{"formula": "AlGa2Hf2", "sg": "Fdd2", "case": "(100)-oriented surface, 11.6-Å-thick slab", "xc": "HSE03", "calculated VBM–CBM gap [eV]": 0.00}
{"formula": "Co2IrNi", "case": "thin film exposing the (11-20) face, approx. thickness 8 Å, Pt instead of the outermost Co", "xc": "r2SCAN", "remark": "doubtful: the cells may differ in a second way, such as a distortion that only some of them made, so their differences needn't come from the stated change", "workfunction [eV]": 4.70}